Computed values

monoclinic PdAg2Cs2Te3 (space group P21/m, monoclinic) by r2SCAN+rVV10 → bulk modulus 27 GPa
rhombohedral Ti4Ge2N3 (space group R-3m, rhombohedral), neutral vacancy on the Ge sublattice by r²SCAN → change in net spin moment caused by a single vacancy 0.00 Bohr magnetons
monoclinic Ta2Hf2Y3LaN10 (space group Pm, monoclinic) by GGA-PBEsol → cell volume per atom 12.9 Å³/atom
Ti2OsO6 (space group Pmma) by r²SCAN → ρ 6.67 g cm⁻³, energy above the lowest-energy combination of other phases 32 meV per atom, cohesive energy 6.37 eV per atom, DOS at EF 0.21 per eV per atom
tetragonal BiMnHf (space group P4/nmm, tetragonal), non-spin-polarized by r²SCAN → cell volume per atom 20.0 Å³/atom
rhombohedral Ru3Nb2Ge2(01-15) (space group R3m, rhombohedral) by r²SCAN (remark: may be polar) → surface energy γ 2.27 J m-2
tetragonal In8Cd3HgSe16 (space group P-42m, tetragonal) by r2SCAN+rVV10 → bulk modulus 37 GPa
tetragonal SnZn2HgLi2S6 (space group P-4, tetragonal) by r²SCAN → cell volume per atom 21.7 Å³/atom
Nb2O5 (space group Pmmn), (100) surface by r²SCAN → surface energy γ 0.80 J m-2
Cu2PtI3 (space group Imm2) by r²SCAN → magnetization M 0.00 μB per atom
tetragonal Hf2YRbO6 (space group P4/mmm, tetragonal) by r2SCAN+rVV10 → elongation of the crystal's equilibrium form 1, flatness of the equilibrium crystal habit 2.29, percentage area of the main crystallographic form in the equilibrium habit 60 %, average surface energy γ_avg of the Wulff particle 0.69 J m-2, energy of formation of a 5 nm nanocrystal -3.319 eV per atom, Wulff shape sphericity Ψ 0.81
Pt5Au3Zn4 (space group P2/m), (001) surface by RPBE (remark: relaxed again to a volume 10% larger than its try's) → H adsorption energy (RPBE) -0.22 eV, S adsorption energy (RPBE) -0.28 eV, RPBE adsorption energy difference E_ads(H) − E_ads(S) 0.06 eV
orthorhombic BeZr3Si3 (space group Cmcm, orthorhombic) by r²SCAN → average formation energy E_f for a vacancy set 2.37 eV
orthorhombic CaUO4 (calcium monouranate) (space group Cmmm, orthorhombic) by r²SCAN → magnetization M 0.00 μB per atom
CrB-type titanium monoboride by r²SCAN → ρ 4.60 g cm⁻³, cohesive energy 6.33 eV per atom, DOS at EF 0.464 per eV per atom [experiment: TiB (Pnma): density = 4.5 g/cm³, cohesive energy = 279 kcal/mol, or 6.05 eV per atom (298 K)]
triclinic Ca2LiICl4(001) (space group P-1, triclinic) by r²SCAN → surface energy γ 0.04 J m-2